[DFT (PBEsol)] monoclinic BeMg3TeS3 (Cm, no. 8): mean electronic dielectric constant ε∞ = 5.053, static refractive index n(0) averaged over directions = 2.248